Simulation summary

With PBE, we obtain for Heusler MnCu$_2$In a lattice constant a of 6.208 Å, a volumetric mass density of 8.243 g/cm^3 and a nearest-neighbor distance averaged over all atoms of 2.688 Å. Experiment gives it a = 6.206 Å (L21, 298 K) and a density of 8.24 g/cm³ (Heusler).

With r2SCAN, we obtain for Ge$_2$SiC (space group Cm, no. 8) a lattice constant a of 12.09 Å, a cell length b of 3.528 Å, a cell parameter along the c axis of 6.185 Å, a volumetric mass density of 4.737 g/cm^3, a nearest-neighbor distance averaged over all atoms of 2.066 Å and a lattice angle β of the conventional cell of 99.88 °.

With PBEsol, we obtain for Pb2ZrTiO6 (space group R3m) (-3% uniaxial strain along [0001]) a lattice constant a of 5.749 Å, a cell parameter along the c axis of 13.74 Å, a volumetric mass density of 8.226 g/cm^3, a nearest-neighbor distance averaged over all atoms of 2.060 Å, a minimum first-shell distance around Pb of 2.454 Å and a longest Pb–neighbour distance in the first coordination sphere of 2.509 Å.

Calculations on Li2O (space group Fm-3m) with r2SCAN yield a lattice constant a of 4.565 Å, a volumetric mass density of 2.086 g/cm^3, a nearest-neighbor distance averaged over all atoms of 1.977 Å, a minimum first-shell distance around O of 1.977 Å and a longest O–neighbour distance in the first coordination sphere of 1.977 Å. In the lab, it shows a = 4.619 Å (antifluorite) and a density of 2.02 g/cm³ (cubic, 298 K).